Simulation summary

Within rev-vdW-DF2, scandium iodide (ScI3) [#148] is found to have a shortest I-Sc distance of 2.885 Å.